Calculated properties

Nb3C2 in C2/m | PET-MAD-S 1.6 (machine-learned potential) | lowest optical phonon frequency at Γ (imaginary shown as negative): 153.4 1/cm
LaPd in Cmcm | DFT (PBEsol) | formation energy per atom: -0.8 eV per atom; vs experimental value: formation enthalpy = -150 kJ/mol (298 K, high temperature calorimetry)
CsBe4P3 in P4/mmm | LAK | CBM effective mass: 0.27 m_e
ordered Hf0.25Zr0.75O2 in P1 | DFT (PBEsol) | formation energy per atom: -3.5 eV per atom